DFT results

* Cs$_{4}$Cl$_{3}$F [Pm$\bar{3}$m]: PBEsol formation energy per atom -2.13 eV atom⁻¹
* ordered Ga$_{0.5}$Al$_{1.5}$NP [P3m1]: PET-OMAD-S (machine-learned potential) formation energy per atom -0.54 eV atom⁻¹
* BiAlO$_{3}$ [C2/m]: r2SCAN formation energy per atom -2.27 eV atom⁻¹
* Zr4ZnIn [C2/m]: r2SCAN formation energy per atom -0.23 eV atom⁻¹
* AlGaHf [P4/nmm]: PET-MAD-S 1.6 (machine-learned potential) formation energy per atom -0.44 eV atom⁻¹
* GaRhRuTa [I$\bar{4}$m2]: AM05 (remark: doubtful: it includes the strain energy of another functional's geometry) formation energy per atom -0.57 eV atom⁻¹
* TaCo8 [I4/mmm]: PBEsol formation energy per atom -0.04 eV atom⁻¹
* WNbB [Cmcm]: r²SCAN-L (remark: doubtful: it includes the strain energy of another functional's geometry) formation energy per atom -0.51 eV atom⁻¹
* SnPd$_{5}$As$_{2}$ [Immm]: LDA (remark: doubtful: it includes the strain energy of another functional's geometry) formation energy per atom -0.39 eV atom⁻¹
* Ni$_{2}$Pt$_{3}$Co [C2/m]: HSE06 (remark: doubtful: it includes the strain energy of another functional's geometry) formation energy per atom -0.35 eV atom⁻¹
* V2WRh [P4/mmm]: HSE06 (remark: doubtful: it includes the strain energy of another functional's geometry) formation energy per atom -0.25 eV atom⁻¹
* Bi$_{2}$Ag$_{2}$Ba [P4/nmm]: optB88-vdW (remark: doubtful: it includes the strain energy of another functional's geometry) formation energy per atom -0.38 eV atom⁻¹
* ZnPt$_{7}$Si$_{2}$ [I4/mmm]: r2SCAN formation energy per atom -0.62 eV atom⁻¹
* Co$_{3}$ZrSc$_{2}$ [P4/mmm]: PBEsol formation energy per atom -0.36 eV atom⁻¹
* Zr$_{2}$Ge [I4/mcm]: r2SCAN formation energy per atom -0.82 eV atom⁻¹
* TiSTe [P2/m], 2D form, 1 layer: PET-OMat-S (machine-learned potential) (remark: doubtful: it includes the strain energy of another functional's geometry) formation energy per atom -1.00 eV atom⁻¹
* ScNaCs$_{2}$H$_{6}$ [Fm$\bar{3}$m]: PBEsol formation energy per atom -0.31 eV atom⁻¹
* Hf6Nb6Sn3Si [R-3]: MACE-MPA-0 (machine-learned potential) formation energy per atom -0.26 eV atom⁻¹
* RhAg$_{2}$Sc$_{3}$Ge$_{3}$ [Amm2]: r²SCAN+SOC formation energy per atom -0.74 eV atom⁻¹
* AlAg$_{2}$Sc$_{2}$ [Cmmm]: r²SCAN-L (remark: doubtful: it includes the strain energy of another functional's geometry) formation energy per atom -0.26 eV atom⁻¹
* TaPdF$_{6}$ [C2/m], 2D form, 1 layer: PET-MAD-S 1.6 (machine-learned potential) (remark: doubtful: it includes the strain energy of another functional's geometry) formation energy per atom -2.70 eV atom⁻¹
* Cd$_{3}$S$_{2}$Se [C2/c]: r2SCAN formation energy per atom -0.69 eV atom⁻¹
* NiPdTaTe$_{3}$ [P2$_{1}$/m]: N12 (remark: doubtful: it includes the strain energy of another functional's geometry) formation energy per atom -0.46 eV atom⁻¹
* Ni$_{2}$CoNaO$_{6}$ [C2/m]: PBEsol formation energy per atom -1.13 eV atom⁻¹
* Bi$_{2}$Ag$_{3}$CuO$_{8}$ [P$\bar{1}$]: r2SCAN formation energy per atom -0.64 eV atom⁻¹
* Cr$_{2}$W$_{6}$V$_{3}$ [C2/m]: r²SCAN+rVV10 (remark: doubtful: it includes the strain energy of another functional's geometry) formation energy per atom 0.01 eV atom⁻¹
* VTi [P4/nmm]: MACE-MPA-0 (machine-learned potential) formation energy per atom 0.04 eV atom⁻¹
* In$_{2}$Pt$_{9}$W [P4/mmm]: PBEsol formation energy per atom -0.37 eV atom⁻¹
* Ir2Ni5Pt7Ag2 [I-42m]: PET-OMat-S (machine-learned potential) formation energy per atom 0.05 eV atom⁻¹
* Ni2AuInSb [P3m1]: r²SCAN+rVV10 formation energy per atom -0.17 eV atom⁻¹
* Nb$_{6}$AlMg$_{2}$C$_{3}$ [Cm]: r2SCAN formation energy per atom -0.45 eV atom⁻¹
* La$_{2}$C$_{2}$O [C2/c]: TM (remark: doubtful: it includes the strain energy of another functional's geometry) formation energy per atom -1.29 eV atom⁻¹